Computed values

Compound	Space group	Case	Functional	Remark	Result
CsCl-type CoSi	Pm-3m	cadmium replacing cobalt (CdCo), 1 in 16	PET-OMat-S (machine-learned potential)	-	substitution energy 4.58 eV
tetragonal Ca2B2SiO7(100) surface	P-421m	10.6 Å film	HSEsol	-	ionization potential 7.15 eV
tetragonal SrZn4Si3	P4/mmm	neutral zinc self-interstitial (Zn_i), 32-atom cell	HSE06 hybrid DFT	-	density of states within about 0.4 eV of the Fermi level 0.167 states/eV per atom
Ga2AlBAs4	Cm	-	HSE06 hybrid DFT	-	shortest distance between two atoms 2.085 Å
orthorhombic Ti2NbCo	Cmmm	-	AM05	-	calculated band gap 0.00 eV
β-WSi2	-	erbium replacing tungsten (ErW), 1 in 9	DFT (PBEsol)	-	substitution energy 0.56 eV
In8Te2Se3S3	-	neutral selenium on the indium site (SeIn) (site 7 of 8) in a sheet, 32-atom cell	r2SCAN meta-GGA	doubtful: the cell, or its vacuum, may be too small for this result	electron affinity 4.53 eV
rhombohedral CaZnPH(11-20) surface	R-3m	9.9 Å film	DFT-LDA	doubtful: it includes the strain energy of another functional's geometry	surface energy 1.01 J/m²
rhombohedral BaRh2In(10-10) surface	R-3m	6.7 Å film	r2SCAN+SOC	doubtful: it includes the strain energy of another functional's geometry	surface energy 1.18 J/m²
Pt4S3Se5	-	bismuth replacing platinum (BiPt) (site 4 of 4) in a sheet, 8.33% Bi	HSE06 hybrid DFT	doubtful	ionization potential 5.47 eV
orthorhombic BaCu3O4	Cmmm	cobalt replacing copper (CoCu) (site 2 of 2), 1 in 12	vdW-DF2	doubtful: it includes the strain energy of another functional's geometry	substitution energy -0.64 eV
L12 Pt3In	Pm-3m	Bi substituting for Pt, 16.7% Bi	AM05	-	density of states within about 0.4 eV of the Fermi level 0.465 states/eV per atom
hexagonal Sc5Si3	P63/mcm	indium replacing scandium (InSc) (8-fold site), 1 in 30	DFT-LDA	-	density of states within about 0.4 eV of the Fermi level 0.713 states/eV per atom
tetragonal BaSr2AlO4F	I4/mcm	bismuth replacing strontium (BiSr), 1 in 8	DFT (PBEsol)	-	substitution energy 5.99 eV
rhombohedral In4AlN2As3(11-20) surface	R3m	5.9 Å film	HSE12	doubtful: this k-mesh is coarse for a metal	electron affinity 4.31 eV
cubic La6CSb2(111) surface	Fm-3m	17.3 Å film	HSE06 hybrid DFT	-	density of states within about 0.2 eV of the Fermi level 0.946 states/eV per atom